Simulation summary

Compound	Space group	Case	Functional	Lowest Γ-point phonon frequency excluding acoustic modes (imaginary reported as negative) [cm⁻¹]
InGa2BP4	R3m	-0.5% biaxial strain in the (0001) plane	PET-OMat-S (machine-learned potential)	49.42